Computed values

1. NbTi₂, slab model of the (001) surface, about 13 Å thick, with tantalum in place of the outermost titanium: PBEsol workfunction 3.75 eV
2. Co3Pt4Ni (I4/mmm), (100) surface, 5.7 Å film: PBEsol magnetization M 1.07 μ_B/atom
3. Br₂ClSc₂ (C2/m), neutral Li at an interstitial site, 30 atoms per supercell: DD-RSH-CAM (remark: doubtful: a missing or small moment may come from starting with too little spin, or none) net spin magnetisation per cell 0.000 Bohr magnetons, max. atomic spin moment m_s 0.076 Bohr magnetons
4. LaIn3Bi2 (C2/c), (001) surface, 9.2 Å film: HSE06 computed E_g 0.00 eV
5. SeSi (Cmc2₁), isolated sheet, 3 layers thick: rVV10 electron band mass 0.34 m₀
6. ScV2AlO6 (R3): r2SCAN (remark: doubtful: the run may have ended in a false, metastable or unconverged electronic or spin state) density of states N(E) averaged over approximately E_F ± 0.4 eV 0.386 states/eV per atom, max. atomic spin moment m_s 1.676 Bohr magnetons
7. MgPd₂Pt (P4/mmm), Au substitutional on Pd, 1/16 substitution: HLE17 density of states N(E) averaged over approximately E_F ± 0.4 eV 0.627 states/eV per atom
8. LaPPt₂Sn (Cmme), As substitutional on P, 1/6 substitution: mBEEF (remark: doubtful: the average over energy may be far from the value at the Fermi level itself, and can even change the other way) density of states N(E) averaged over approximately E_F ± 0.4 eV 0.458 states/eV per atom
9. Ge₉Pd₂₅ (P3̄), Au substitutional on Pd (next to 3 Ge and 9 Pd), 1/25 substitution: HISS density of states N(E) averaged over approximately E_F ± 0.4 eV 0.306 states/eV per atom
10. LuHOSe (P21/m), (100) surface, 5.1 Å film: r2SCAN γ_surf 0.53 J/m²
11. HfAu5 (C2/m), (100) surface, 13.2 Å film: HSE06 density of states N(E) averaged over approximately E_F ± 0.2 eV 0.364 states/eV per atom
12. Sn2Se3 (R-3c), (10-11) surface, 8.7 Å film: PBEsol γ_surf 0.34 J/m²
13. YAgS2 (P-421m), (001) surface, 4.1 Å film: HISS EA 3.08 eV
14. Ca₂GaGeIr₂ (P4mm): GAM atomic volume 21.5 Å3/atom
15. GaInSn₂ (P4/mmm), Tl substitutional on In, 1/8 substitution: r²SCAN+D3(BJ) (remark: doubtful: the cells may differ in a second way, such as a distortion that only some of them made, so their differences needn't come from the stated change) density of states N(E) averaged over approximately E_F ± 0.4 eV 0.446 states/eV per atom
16. In2Ga5P6As (P1), neutral P vacancy (site 1 of 6), 42-atom cell, from the pure elements: PET-OMat-S (machine-learned potential) energy of formation 2.22 eV